Ho2 O13 Te5 in P-1
functional: r2SCAN+rVV10
density: 6.56 g/cm³
energy above competing phases: 6 meV/atom

Fe3 Mn1 O12 Y4 in Pc
functional: r2SCAN
density: 5.70 g/cm³
energy above competing phases: 5 meV/atom
cohesive energy: 6.25 eV/atom

Au4 Cl1 P1 in P-1
functional: r2SCAN+rVV10
density: 11.40 g/cm³
energy above competing phases: 68 meV/atom
cohesive energy: 3.51 eV/atom
states at Fermi level: 0.21 per eV per atom

ZnAu3GaSe4 in P21
functional: r2SCAN+rVV10
density: 8.02 g/cm³
energy above competing phases: 74 meV/atom
cohesive energy: 3.34 eV/atom

α-rubidium azide, spin polarization neglected
functional: r2SCAN
density: 2.84 g/cm³
cohesive energy: 3.96 eV/atom
measured: RbN3 (I4/mcm): density = 2.79 g/cm³

Y2MnNi2 in Cmce
functional: r2SCAN
density: 6.15 g/cm³
energy above competing phases: 14 meV/atom
cohesive energy: 4.45 eV/atom
states at Fermi level: 0.69 per eV per atom

K1 N16 Sr7 Ti5 V3 in P4mm
functional: r2SCAN
density: 4.62 g/cm³
cohesive energy: 5.42 eV/atom
states at Fermi level: 0.06 per eV per atom

C3 Cr3 Nb1 in R3m
functional: r2SCAN
density: 6.39 g/cm³
energy above competing phases: 35 meV/atom
cohesive energy: 5.83 eV/atom
states at Fermi level: 0.32 per eV per atom

Hf1 S5 Zn3 in P-6m2
functional: r2SCAN+rVV10
density: 4.66 g/cm³
energy above competing phases: 282 meV/atom
cohesive energy: 3.98 eV/atom

C2 Cu5 S1 in P-1
functional: r2SCAN
density: 6.00 g/cm³
energy above competing phases: 70 meV/atom
cohesive energy: 4.72 eV/atom
states at Fermi level: 0.21 per eV per atom

In2 O5 W2 in P21/c
functional: r2SCAN
density: 8.40 g/cm³
energy above competing phases: 38 meV/atom
cohesive energy: 5.59 eV/atom
states at Fermi level: 0.22 per eV per atom

MgNiFeSnSe4 in Pmmm
functional: r2SCAN+rVV10
density: 5.44 g/cm³
energy above competing phases: 105 meV/atom
cohesive energy: 3.81 eV/atom
states at Fermi level: 0.48 per eV per atom

NbO2 in P21/c, no spin
functional: r2SCAN
density: 5.89 g/cm³
cohesive energy: 6.82 eV/atom
measured: NbO2 (tetragonal, I41/a): density = 5.9 g/cm³ (theoretical density), cohesive energy = 6.9272 eV per atom (0 K)

YBeSiBO6 in P-1
functional: r2SCAN
density: 4.30 g/cm³
energy above competing phases: 116 meV/atom
cohesive energy: 6.66 eV/atom

Sc1 Te12 Ti9 in C2/m
functional: PBEsol
density: 6.61 g/cm³
energy above competing phases: 66 meV/atom
states at Fermi level: 0.64 per eV per atom

Mn3O4F2 in P42/mnm
functional: r2SCAN+U
density: 4.71 g/cm³
states at Fermi level: 0.121 per eV per atom

Al7 Co2 Fe5 in C2/m
functional: r2SCAN
density: 5.70 g/cm³
energy above competing phases: 32 meV/atom
cohesive energy: 4.43 eV/atom
states at Fermi level: 0.21 per eV per atom

Cu4 O4 S1 Te1 in P4/n
functional: r2SCAN+rVV10
density: 5.75 g/cm³
energy above competing phases: 60 meV/atom
cohesive energy: 4.07 eV/atom

Hf2Te5 in P-3m1
functional: r2SCAN+rVV10
density: 7.54 g/cm³
energy above competing phases: 22 meV/atom
cohesive energy: 4.52 eV/atom
states at Fermi level: 0.13 per eV per atom

Co3Ru in P63/mmc
functional: r2SCAN
density: 9.92 g/cm³
energy above competing phases: 173 meV/atom
cohesive energy: 4.95 eV/atom
states at Fermi level: 1.08 per eV per atom

Ca3 Sb4 Y2 in P21/c
functional: r2SCAN
density: 4.84 g/cm³
energy above competing phases: 35 meV/atom
cohesive energy: 4.02 eV/atom

Fe4 Ga1 V3 in Im-3m
functional: r2SCAN
density: 7.30 g/cm³
energy above competing phases: 136 meV/atom
cohesive energy: 4.48 eV/atom
states at Fermi level: 1.01 per eV per atom

Zr2NbAl in P42/mmc
functional: r2SCAN
density: 6.32 g/cm³
energy above competing phases: 113 meV/atom
cohesive energy: 5.54 eV/atom
states at Fermi level: 1.16 per eV per atom

Bi3 Ni1 O6 in P1
functional: r2SCAN+U+rVV10
density: 8.79 g/cm³
energy above competing phases: 44 meV/atom

Ag2 Cr1 Si1 in I4/mmm
functional: r2SCAN
density: 7.69 g/cm³
energy above competing phases: 200 meV/atom
cohesive energy: 3.39 eV/atom
states at Fermi level: 0.39 per eV per atom

MgTeO3 (magnesium tellurite) in R-3
functional: r2SCAN+rVV10
density: 4.55 g/cm³
cohesive energy: 4.51 eV/atom

Br1 Hf1 I2 in C2/m
functional: r2SCAN
density: 5.79 g/cm³
energy above competing phases: 61 meV/atom
cohesive energy: 3.68 eV/atom

Ag4 Br1 F15 K4 in Cm
functional: r2SCAN
density: 3.79 g/cm³
energy above competing phases: 40 meV/atom
cohesive energy: 3.05 eV/atom

Mg1 P2 Sn2 in R-3m
functional: r2SCAN+rVV10
density: 4.88 g/cm³
cohesive energy: 3.44 eV/atom
states at Fermi level: 0.23 per eV per atom

B1 In6 in P63/mmc
functional: r2SCAN
density: 6.90 g/cm³
cohesive energy: 2.80 eV/atom
states at Fermi level: 0.41 per eV per atom

NiAs2O6 in P-31m
functional: r2SCAN+U
density: 5.76 g/cm³

Al1 Na3 O12 Os2 Si2 in I41/acd
functional: r2SCAN
density: 5.46 g/cm³
cohesive energy: 5.49 eV/atom